compound & system & theory & remark & shortest Hf–O bond [Å] & longest Hf–O bond length [Å] & bond length between surface Hf and adsorbate F [Å] \\
\hline
hydroxylated monoclinic HfO2(-111), with 2.3 terminal OH, 2.3 bridging OH and 2.3 H2O per nm² & surface Hf atom (bonded to 6 O, and to F of the adsorbate; 1.8 Å below the adsorbate-free surface's top heavy atom; one of 2 alike) beside reacted XeF2 (split into Xe (with no bond to the surface) and 2 × F (on Hf)), coverage 0.76 per nm² & r2SCAN+rVV10 & other products may be lower & 2.11 & 2.22 & 2.01 \\